orthorhombic Ca2SrSSe2 in Immm, No. 71; RPA@r²SCAN; energy of mixing from Sr3SSe2 and Ca3SSe2 in the Immm structure: 13.06 meV/atom